Calculated properties

According to r2SCAN+rVV10, trigonal As2 Ce1 Na2 (P-3m1) has an electron effective mass of 45.00 m_0.
According to r2SCAN+rVV10, La2SnI8 (C2/m) has an electron effective mass of 2.00 m_0.
According to r²SCAN, monoclinic O28 Ta5 Y11 (Pm) has an electron effective mass of 9.80 m_0.
At the r2SCAN+rVV10 level, KSrScBr6 (P-31c) shows an electron effective mass of 23.00 m_0.
At the r2SCAN+U+rVV10 level, rhombohedral Cl8 Li3 Mn1 Tl3 (R-3m) shows an electron effective mass of 0.44 m_0.
According to r²SCAN, orthorhombic Se5 Y2 Zr1 (Pnma) has an electron effective mass of 0.86 m_0.
At the r²SCAN level, Na4Cd2Si3O10 (C2/c) shows an electron effective mass of 0.46 m_0.
At the r²SCAN level, Li3YSc2Se6 (C2/m) shows an electron effective mass of 0.59 m_0.